r2SCAN on r2SCAN+rVV10 geometries predicts that a surface F atom (bonded to Hf; 1.8 Å below the adsorbate-free surface's top heavy atom) beside intact adsorbed ZnEt2 on amorphous HfO$_{2}$ bearing 6.7 fluorine atoms per square nanometer (adsorption density 0.84 nm⁻²) (remark: one small patch, and a learned potential made the glass; the surface is metastable, as it has a lower form; a bond of the surface opens) has a Bader charge of F (ground state) of -0.75 e and a Bader charge of F (with the core hole, counting its charge) of -0.01 e.